## ordered CsCaSb$_{0.5}$As$_{0.5}$ (space group P4mm)
PET-MAD-S 1.6 (machine-learned potential) results
atomic volume: 40.1 Å^3/atom

## HfPtHg (space group P2$_1$/m)
MACE-MPA-0 (machine-learned potential) results
maximum zone-centre phonon frequency ω$_{max}$ of the modelled cell: 132.3 cm⁻¹

## WMoO4 (space group Imm2)
WC results
theoretical energy band gap: 0.00 eV

## TiPS (space group P4/nmm)
PBEsol results
resistivity ρ at 300 K: 44.8 μΩ·cm

## Na$_2$CuAs (space group Cmcm), uniaxially strained by +2% along [001]
r²SCANh results
theoretical E$_g$^dir: 1.433 eV
ΔE vs. the undeformed cell: 1.250 meV atom⁻¹
tension-positive uniaxial stress: 0.941 GPa

## LaSiGe (space group P6/mmm)
MS2 results
density of states within about 0.2 eV of the Fermi energy: 0.719 states/eV per atom

## TiBrCl$_2$ (space group P1)
BEEF-vdW results
ΔH$_f$: -1.62 eV atom⁻¹

## AlLaSn (space group P6$_3$/mmc)
PBEsol results
ΔH$_f$: -0.62 eV atom⁻¹

## Li$_5$PS (space group P4/mmm)
rev-vdW-DF2 results
theoretical energy band gap: 1.44 eV

## Mg$_3$RhAg$_2$ (space group P4/mmm)
r²SCAN results
incompressibility: 84 GPa

## magnesium germanium nitride (space group R3m), +2% (10$\bar{1}$0) biaxial strain
PBEsol on HSE06 bands with spin–orbit coupling results
electron mobility averaged over all directions at 300 K: 786.5 cm2/V·s
mean electron mobility in the plane of strain at 300 K: 755.7 cm2/V·s
μ$_e$,⊥(300 K) along the strain-plane normal: 847.9 cm2/V·s
direction-averaged hole drift mobility at 300 K: 16.35 cm2/V·s
average hole drift mobility in the plane of strain at 300 K: 4.757 cm2/V·s
hole drift mobility perpendicular to the plane of strain (T = 300 K): 39.55 cm2/V·s

## AlBN2 (space group Pmn21), +2% biaxial strain in the (100) plane
PBEsol results
atomic volume: 8.3 Å^3/atom

## ScHfIrCu (space group F-43m)
BLYP+SOC results
ΔH$_f$: -0.73 eV atom⁻¹

## Rb2AgBi (space group Cmcm)
PET-OMat-S (machine-learned potential) results
frequency of the lowest Γ-point optical mode (negative values denote imaginary frequencies): 29.43 cm⁻¹

## HfRhNiSn (space group F$\bar{4}$3m)
SevenNet-0 (machine-learned potential) results
atomic volume: 16.5 Å^3/atom

## Ni$_3$PdSi$_8$ (space group Pm$\bar{3}$m)
HSE06 results
incompressibility: 150 GPa

## ordered Mg$_{0.2}$Cd$_{0.4}$Zn$_{0.4}$S (space group R3m)
r²SCAN0 results
theoretical energy band gap: 3.69 eV

## Ti$_3$Ir$_2$Pt (space group P4/mmm), +1.2% (001) biaxial strain
r²SCAN results
density of states within about 0.2 eV of the Fermi energy: 0.986 states/eV per atom
average in-plane normal stress (+ tensile, − compressive): 3.792 GPa

## VZn$_3$ (space group Pm$\bar{3}$m)
TM results
theoretical energy band gap: 0.00 eV

## ordered Mg$_{0.6}$Zn$_{0.4}$Se (space group I$\bar{4}$m2), uniaxially strained by +2% along [110]
MACE-MPA-0 (machine-learned potential) results
ΔE vs. the undeformed cell: 1.087 meV atom⁻¹
tension-positive uniaxial stress: 0.704 GPa

## NiPd$_5$Ag$_2$ (space group P2/m), at the lattice parameters of Pd$_5$PtAg$_2$
r²SCAN results
frequency of the lowest Γ-point optical mode (negative values denote imaginary frequencies): 53.88 cm⁻¹

## spinel nickel germanate
MS-B86bl results
magnetization M: 0.57 μB per atom

## PtPdIn (space group C2/m)
HISS results
frequency of the lowest Γ-point optical mode (negative values denote imaginary frequencies): 73.02 cm⁻¹

## Ba$_2$HfPdO$_6$ (space group Fm$\bar{3}$m)
optB88-vdW results
atomic volume: 13.9 Å^3/atom